tetragonal LaTeCl [P4/nmm], -3.6% uniaxial strain along [110]; GW (G₀W₀@PBE); calculated Eg^dir: 1.168 eV
GeSiO4 [F-43m]; PBEsol+U; calculated Eg^dir: 4.298 eV
tetragonal Hf2Zr3O10 [I4/mmm], +2% biaxial strain in the (001) plane, other dimensions held; PBEsol; average distance from each atom to its closest neighbor: 2.212 Å; shortest Hf–X distance (X in the first shell): 2.208 Å; distance from hafnium to the furthest atom in its first coordination sphere: 2.208 Å
monoclinic Ca4CTeI2 [C2/m]; MACE-MPA-0 (machine-learned potential); V/N: 30.0 Å³ per atom